| Compound | Space group | Case | Functional | Result |
|---|---|---|---|---|
| trigonal SrGe₄O₉ | P321, trigonal | temperature: 300 | Boltzmann equation in the hybrid HSE06 | mode-averaged relative phonon linewidth ⟨Γ/ω⟩ (HSE06 + BTE, 300 K) 2.25 %; coherence (tunnelling) conductivity normalised to total κL at 300 K (HSE06 + BTE) 30.80 % |
| cubic potassium strontium chloride K₆SrCl₈ | Fm3̄m, cubic | - | Boltzmann equation in the hybrid HSE06 | mode-averaged relative phonon linewidth ⟨Γ/ω⟩ (HSE06 + BTE, 300 K) 5.63 % |
| rhombohedral CdIn₄As₄Se | R3m, rhombohedral | temperature: 300 | Boltzmann equation in the hybrid HSE06 | mode-averaged relative phonon linewidth ⟨Γ/ω⟩ (HSE06 + BTE, 300 K) 1.30 %; coherence (tunnelling) conductivity normalised to total κL at 300 K (HSE06 + BTE) 1.05 % |
| triclinic V₂Si₂O₇ | P1̄, triclinic | temperature: 300 | Boltzmann equation in the hybrid HSE06 | mode-averaged relative phonon linewidth ⟨Γ/ω⟩ (HSE06 + BTE, 300 K) 2.53 %; coherence (tunnelling) conductivity normalised to total κL at 300 K (HSE06 + BTE) 7.07 % |